| Compound | Symmetry | System | Theory | Remark | Result |
|---|---|---|---|---|---|
| skutterudite IrP3 | - | P 2p3/2 core level | HSE | - | VBM-referenced binding energy (BE) 130.22 eV |
| Ta2Ge | I4/mcm | - | r²SCAN | - | superconducting transition temperature for μ* = 0.10 4.5 K; superconducting transition temperature for μ* = 0.16 2.3 K |
| RbAuO2 | Cmcm | evaluated at temperature T = 300 K | r²SCAN | - | κL along a in a single 100 nm grain 0.63 W/(m K); single-grain lattice thermal conductivity κl (b axis, 100 nm grain) 1.2 W/(m K); intragranular κ_lat along the c axis (grain size 100 nm) 9.7 W/(m K) |
| Cu2CdSiSeS3 | Cm | - | r2SCAN+SOC | The undoped crystal's own electrons and holes change the coefficient by 10 μV/K or more up to 10¹⁸ per cm³ at 900 K, and the second set's often at heavier doping and lower temperature too. Those values hang on the gap, and on giving electrons and holes the same relaxation time. r2SCAN usually makes a gap too narrow. HSE06 gives these bands a gap of 2.08 eV | intrinsic S(900 K) along the σ_max axis -453 μV/K; Seebeck coefficient S of the undoped material at 900 K along the axis of second-highest conductivity -484 μV/K; Seebeck coeff. (intrinsic, 3rd most conductive direction, 900 K) -514 μV/K |